First-principles data

[transition-state theory on r²SCAN+rVV10 (no better than guessing on published processes)] bare Mo(110) surface relative to amorphous HfO₂ with 6.7 OH nm⁻², initial uptake of MoO2Br2 with no inhibitor, precursor partial pressure 10 Pa (remark: this method missed its lab check on sticking probabilities; first steps on ideal surfaces, not a film's selectivity; one patch of a glass that a learned potential made; this approach missed its lab check on selectivity; uptake on Mo(110) may be too high): log10 of the Mo(110)/HfO₂ uptake rate ratio at 250 °C = 0.0, log10 of the Mo(110)/HfO₂ uptake rate ratio at 400 °C = 0.0, log10 of the Mo(110)/HfO₂ uptake rate ratio at 550 °C = 0.0